Simulation summary

We ran transition-state theory on optB88-vdW//r2SCAN+rVV10 on H2O adsorbed on a full inhibitor layer of bis(dimethylamino)dimethylsilane (bound by SiMe2(NMe2)2 + H* → SiC4H12N* + C2H7N; 2.1 per nm²) on OH-terminated amorphous SiO₂ (4.1 OH nm⁻²) (1.45 nm² cell, gas at 10 Pa) (remark: r2SCAN+rVV10 missed its lab check on layers' densities and losses; one patch of a glass that a learned potential made; the slab has a lower form) and found that its log10(equilibrium coverage) of the molecularly adsorbed species at 250 °C, as a fraction of sites and with reactions neglected is -6.6.
When pyridine adsorbed on amorphous Si3N4 with 4.3 NH2 and 4.3 NH per nm² (1.16 nm² cell, gas at 10 Pa) is calculated with transition-state theory on HSE06-D3(BJ)//r2SCAN+rVV10 (remark: not checked against measurements; one patch of a glass that a learned potential made; the slab has a lower form), the log10(equilibrium coverage) of the molecularly adsorbed species at 250 °C, as a fraction of sites and with reactions neglected is -6.8.
We ran transition-state theory on rev-vdW-DF2//r2SCAN+rVV10 on tricarbonyl(trimethylenemethane)ruthenium adsorbed on a full inhibitor layer of aniline (bound by aniline → C6H6N* + ½ H2; 1.9 per nm²) on clean (0001) facet of Ru (1.57 nm² cell, gas at 10 Pa) (remark: not checked against measurements; with estimated vibrations) and found that its log10(equilibrium coverage) of the molecularly adsorbed species at 250 °C, as a fraction of sites and with reactions neglected is 0.0.